DFT results

crystal  space group  system  functional  lattice thermal conductivity κ<sub>L</sub> in the c direction at 600 K from the phonon BTE with the r2SCAN functional [W/(m·K)]
SrLaAl<sub>3</sub>O<sub>7</sub>  Cmm2, #35  temperature: 600  DFT-r2SCAN  1.54
huttonite (ThSiO<sub>4</sub>)  -  temperature: 600  DFT-r2SCAN  2.54
Zn2SiS2  R3m  temperature: 600  DFT-r2SCAN  7.85
Rb<sub>4</sub>Pt<sub>3</sub>S<sub>5</sub>  Fmmm, #69  temperature: 600  DFT-r2SCAN  0.33
Sr2Sn  Pnma  temperature: 600  DFT-r2SCAN  0.60
monoclinic LaVO<sub>4</sub>  -  temperature: 600  DFT-r2SCAN  1.60
monoclinic LaTaO4  P21/c  temperature: 600  DFT-r2SCAN  2.52
La<sub>2</sub>ThGeNb<sub>2</sub>O<sub>12</sub>  C2/c, #15  temperature: 600  DFT-r2SCAN  1.42
BeAl2SiO6  Pnma  temperature: 600  DFT-r2SCAN  7.50